Computed values

We ran MACE-MPA-0 (machine-learned potential) on CdCu2O3 (Pmmn, orthorhombic) and found that its atomic volume is 12.7 Å³ per atom.
We ran r2SCAN meta-GGA on Mg2CdBN3 (P63/mmc) and found that its atomic volume is 13.7 Å³ per atom.
When Ti2V3Ni (R-3m) is calculated with DFT (PBEsol), the atomic volume is 13.8 Å³ per atom.
We ran r2SCAN meta-GGA on ordered ZnS0.25Se0.75 (I-42m, tetragonal) (-1% uniaxial strain along [001]) and found that its atomic volume is 21.8 Å³ per atom.